First-principles data

Formula & Symmetry & Theory & Result \\
\hline
Ti$_{4}$MoC$_{5}$ & R-3m & r2SCAN meta-GGA & field gradient Vzz (Mo) -5.16 ×10²¹ V/m²; field gradient's asymmetry (Mo) 0.00; quadrupole coupling size (Mo) 2.74 MHz; highest NQR line (Mo) 0.823 MHz \\
TiV$_{2}$Mo$_{2}$ & Cmcm & r2SCAN meta-GGA & field gradient Vzz (Ti) 0.54 ×10²¹ V/m²; field gradient's asymmetry (Ti) 0.55; quadrupole coupling size (Ti) 3.25 MHz; highest NQR line (Ti) 0.674 MHz \\
CsTl$_{3}$Cl$_{4}$ & Cmmm & r2SCAN+rVV10 & field gradient Vzz (Cs) 2.19 ×10²¹ V/m²; field gradient's asymmetry (Cs) 0.75; quadrupole coupling size (Cs) 0.181 MHz; highest NQR line (Cs) 0.037 MHz \\
YZnF6 & Fm-3m & r2SCAN meta-GGA & field gradient Vzz (Y) 0.00 ×10²¹ V/m²; field gradient Vzz (Zn) 0.00 ×10²¹ V/m²; field gradient Vzz (F) 14.4 ×10²¹ V/m²; field gradient's asymmetry (F) 0.00 \\